According to r2SCAN meta-GGA, CdP4 (cadmium tetraphosphide) (P21/c) has a bulk modulus K of 64 GPa.

According to r2SCAN meta-GGA, YZr5 (P-62m) has a bulk modulus K of 83 GPa.

At the r2SCAN+rVV10 level, Au2SnSe3 (Cc) shows a bulk modulus K of 25 GPa.

At the r2SCAN meta-GGA level, TiGe64 (P-43m) shows a bulk modulus K of 66 GPa.

According to r2SCAN meta-GGA, Bi8In3Nb4MoO28 (P1) has a bulk modulus K of 89 GPa.

According to r2SCAN+rVV10, Pb3TiO6 (C2/m) has a bulk modulus K of 157 GPa.

At the r2SCAN meta-GGA level, HgP2 (P43212) shows a bulk modulus K of 64 GPa.

According to r2SCAN meta-GGA, gadolinium chromate(V) zircon has a bulk modulus K of 131 GPa.